Q: What does r2SCAN0 give for Lu2Hf2O7 in C2/m?
A: The energy of formation is -3.8 eV per atom.

Task: estimate the r2SCAN+rVV10 result for orthorhombic erbium gallium sulfide (Er$_{3}$GaS$_{6}$) in Cmc2$_{1}$.
Answer: energy of formation -2.0 eV per atom

Task: estimate the r2SCAN+U+rVV10 result for monoclinic calcium nickel oxide (Ca$_{2}$Ni$_{3}$O$_{8}$) in C2/m.
Answer: energy of formation -1.6 eV per atom

Task: estimate the r2SCAN meta-GGA result for orthorhombic intermetallic YAu in Cmcm.
Answer: energy of formation -1.0 eV per atom

Q: What does PBE0 give for orthorhombic calcium zirconium oxide (Ca$_{3}$Zr$_{2}$O$_{7}$) in Cmcm?
A: The energy of formation is -3.3 eV per atom.

Q: What does HSE06 hybrid DFT give for CuPt-ordered GaAlAs2 in R3m?
A: The energy of formation is -0.5 eV per atom.

Q: What does r2SCANh give for tetragonal ordered Ba$_{0.8}$Sr$_{0.2}$O in I4/m?
A: The energy of formation is -2.8 eV per atom.

Q: What does r2SCAN meta-GGA give for monoclinic Ag$_{2}$S$_{2}$SeSn in Cc?
A: The energy of formation is -0.3 eV per atom.

Q: What does r2SCAN meta-GGA give for pabstite (BaO$_{9}$Si$_{3}$Sn)?
A: The energy of formation is -2.9 eV per atom.

Task: estimate the r2SCAN meta-GGA result for SrTiO3 in Amm2.
Answer: energy of formation -3.5 eV per atom
In experiments on SrTiO3 (Pm-3m), the formation enthalpy is -398.9 kcal/mol.

Task: estimate the r2SCAN meta-GGA result for B20 ruthenium monosilicide.
Answer: energy of formation -0.7 eV per atom
In the lab, RuSi (phase not stated) shows a formation enthalpy of -84.5 kJ/mol (298 K).

Q: What does r2SCAN+rVV10 give for AlB2-type CaSi2 in P6/mmm?
A: The energy of formation is -0.4 eV per atom.
When CaSi2 (R-3m) is measured, the formation enthalpy is -151 kJ/mol.

Q: What does r2SCAN meta-GGA give for hexagonal CSbZr$_{2}$ in P6$_{3}$/mmc?
A: The energy of formation is -0.9 eV per atom.

Task: estimate the r2SCAN+rVV10 result for monoclinic barium tin sulfide (BaSn$_{2}$S$_{3}$) in P2$_{1}$/m.
Answer: energy of formation -1.2 eV per atom

Q: What does HSE06 hybrid DFT give for rhombohedral GeInTe$_{3}$ in R-3?
A: The energy of formation is -0.3 eV per atom.

Q: What does r2SCAN+rVV10 give for rhombohedral intermetallic Nb$_{2}$CuAl$_{3}$ in R-3m?
A: The energy of formation is -0.5 eV per atom.

Task: estimate the r2SCANh result for Ag2Ta4O11 in R-3c.
Answer: energy of formation -2.6 eV per atom

Task: estimate the r2SCAN+rVV10 result for rhombohedral rubidium cadmium arsenide (RbCd$_{4}$As$_{3}$) in R-3m.
Answer: energy of formation -0.3 eV per atom

Task: estimate the r2SCAN+rVV10 result for the sodium calcium praseodymium fluoride NaCa₂PrF₈ in I4/mmm, #139.
Answer: energy of formation -4.1 eV per atom

Task: estimate the r2SCAN+rVV10 result for orthorhombic sodium yttrium telluride (NaY$_{2}$Te$_{3}$) in Immm.
Answer: energy of formation -1.6 eV per atom

Task: estimate the r2SCAN meta-GGA result for tetragonal yttrium palladium oxide (YPd$_{2}$O$_{4}$) in I4$_{1}$/a.
Answer: energy of formation -1.8 eV per atom

Q: What does r2SCAN+rVV10 give for Ag4CdGe2S7 in Cc?
A: The energy of formation is -0.4 eV per atom.

Q: What does r2SCAN meta-GGA give for MgHg2CdS4 in I-42m?
A: The energy of formation is -0.7 eV per atom.

Task: estimate the DFT-LDA result for cubic titanium lead carbide (Ti$_{3}$PbC) in Pm-3m.
Answer: energy of formation -0.5 eV per atom